Computed values

## silver niobium oxide (AgNbO3) (space group R-3, rhombohedral)
r2SCAN+U results
density: 6.12 g/cm³
energy above competing phases: 11 meV/atom
measured: AgNbO3 (perovskite type): density = 6.782 g/cm³ (X-ray cell volume)